RPBE on r²SCAN geometries gives K on Cu's site in amorphous Cu50Ta50 (mean over sites) (remark: the same calculation in r2SCAN missed its lab check; a learned potential made the glass; some hops differ from the host atom's; only 1 site gave a value; sites were chosen for an easy hop of the host's atom) a vacancy-assisted diffusion activation energy measured from the Cu self-diffusion value (difference of migration barriers, less the binding to the vacancy) of -0.71 eV.